First-principles data

Li$_3$In$_2$ in R$\bar{3}$m, rhombohedral was studied in r2SCAN meta-GGA, where its intrinsic resistivity at 300 K equals 12 μΩ-cm.
Within r2SCAN meta-GGA, Mg$_2$ZnSe$_2$S in Cc, monoclinic is found to have a magnetization M of 0.0 μB/atom.
Within r2SCAN meta-GGA, a Sc$_3$ZrN$_3$(101) slab in C2/m, monoclinic is found to have an E$_{vac}$ − E$_F$ of 2.9 eV.
Within r2SCAN meta-GGA, Ti3AlO in Cmcm is found to have a hyperbolic window width ΔE of 0.00 eV, a C* (CIE L*C*h) of 3, a L* value of 78, a color coordinate a* of -1, a b* of 2 and a minimum ħω_p over polarizations of 2.12 eV.
Within MPB, on r2SCAN with the gap of HSE06, rubidium calcium niobate in P4/mmm, tetragonal is found to have a min. wavelength for anomalous dispersion (negative β$_2$) in a waveguide of 640 nm.
SrCuScTe$_3$ in Cmcm, orthorhombic (temperature: 600, bands: hse06, doping: 19) was studied in Boltzmann transport at a constant relaxation time (r2SCAN's bands fitted to HSE06's, with spin-orbit coupling), where its p-type Seebeck coefficient S (10¹⁹ cm⁻³, 600 K, CRTA) equals 272 μV K⁻¹, its hole conductivity effective mass at 600 K and a carrier concentration of 10¹⁹ cm⁻³ equals 0.40 m₀, its Fermi surface complexity factor at a hole concentration of 10¹⁹ cm⁻³ and 600 K equals 1.0, its (S²σ)_max for hole doping (CRTA, τ = 10 fs, T = 600 K) equals 11.7 μW/(cm K²), its doping-optimized p-type power factor along the most favorable axis at 600 K for a 10 fs scattering time equals 15.5 μW/(cm K²) and its p-type PF_best/PF_worst at 600 K and the optimal doping for the best axis equals 2.4.
Within r2SCAN meta-GGA, a Ba$_3$Lu$_4$O$_9$(01$\bar{1}$2) slab in R32, rhombohedral (remark: perhaps lowered by a distortion) is found to have an E$_{surf}$ of 0.9 J m⁻².
CuInTeS in I2$_1$2$_1$2$_1$, orthorhombic was studied in r2SCANh, where its formation enthalpy equals -0.5 eV/atom.